First-principles data

Calculations on the reaction P (adatom) + Si (top layer) → P (top layer) + Si (adatom) (an adatom's exchange into the top layer) on clean Si(001)-2×1 (2.36 nm² cell) with r²SCAN+rVV10 (remark: not checked against measurements; a bare dimer is flat rather than buckled in some state; a lower path may exist; a structure isn't fully relaxed; its electronic state is in doubt; the path was followed in a higher electronic state) yield an activation energy barrier (Ea) of 1.60 eV and a reverse barrier of 1.16 eV.

With harmonic transition-state theory on optB88-vdW//rev-vdW-DF2, we obtain for the reaction Mo(C2H5)F4* → Mo(C2H4)F4* + H* on Mo(110) (remark: the same calculation in rev-vdW-DF2 missed its lab check on barriers) a log10(kf/s⁻¹) at 200 °C of 8.0, a log10(kf/s⁻¹) at 300 °C of 8.9, a log10(kf/s⁻¹) at 400 °C of 9.5 and a lg(k_rev/s⁻¹) at 300 °C, site-normalised, unit coverages of 2.0.

Calculations on magnesium-doped Hf₀.₅Zr₀.₅O₂, antipolar orthorhombic phase (Pbca), 3.12% of cation sites doped, 1.56% of oxygen sites vacant as compensation (clamped to the polar phase's (111) plane at +2% biaxial strain, in its own lowest orientation, one quasi-random Zr16Hf15MgO63 cell) with r²SCAN+rVV10 (remark: not checked against measurements) yield an energy relative to the polar orthorhombic Pca2_1 film of -1.2 meV per formula unit.

Calculations on the etch step (*Si)SiH2(OH) → *Si(OH) + SiH2(g) (SiH2 leaving) on Si(111) terminated with one H per outermost Si atom (1.15 nm² cell) with r²SCAN+rVV10 (remark: this method missed its lab check on barriers; a structure isn't fully relaxed; the products lie above the transition state; the saddle covers only part of the step) yield an effective activation energy Ea,eff (largest uphill climb from any state to a later one, desorption included) of 3.08 eV.

With scalar-relativistic Hartree-Fock, we obtain for an isolated neutral Ti–Kr atom pair (lowest electronic state found, relative to the separate atoms) (remark: not checked against measurements) an E_int at R = 1.2 Å of 64.90 eV, an E_int at R = 1.3 Å of 45.84 eV, an E_int at R = 1.4 Å of 32.65 eV, an E_int at R = 1.5 Å of 23.48 eV, an E_int at R = 1.6 Å of 16.90 eV and an E_int at R = 1.8 Å of 8.776 eV.

With RPBE//rev-vdW-DF2, we obtain for H2 adsorbed on Ru(0001) precovered with 2.0 tmm per nm² (1.02 nm² cell, tmm: trimethylenemethane) (remark: the same calculation in rev-vdW-DF2 missed its lab check on clean surfaces) an adsorption energy E_ads (negative = bound) of -0.19 eV.

Calculations on an O atom (bonded to 2 Ga and 2 Zn; 3.02 Å from the defect) at interstitial H (charge -1; as a hydroxyl; nearest metals Ga at 2.4 Å, Zn at 2.4 Å, Zn at 2.7 Å, Zn at 3.1 Å and Zn at 3.2 Å) in amorphous ternary oxide containing gallium and zinc in a mole ratio of 1 to 1 with LAK on r²SCAN geometries (remark: such values missed their lab check; a learned potential made the glass; metals trap two of the electrons, and in HSE06 such forms are almost never as stable as charge +1; includes a lasting rearrangement of the glass) yield a ¹⁷O NMR quadrupolar coupling parameter C_Q of 2.73 MHz.

With DFT (PBEsol), we obtain for silver cluster (n = 2) on a bare TiN(100) substrate (lowest form found, unreacted with the surface) (remark: the same calculation in r2SCAN+rVV10 missed its lab check) a binding energy per atom relative to isolated adatoms (positive = bound) of 0.22 eV, a detachment energy of one atom to an isolated adatom of 0.44 eV, an excess energy per atom relative to the bulk metal of 1.40 eV and an average binding energy per atom of the supported cluster, free-atom reference (positive = bound) of 1.68 eV.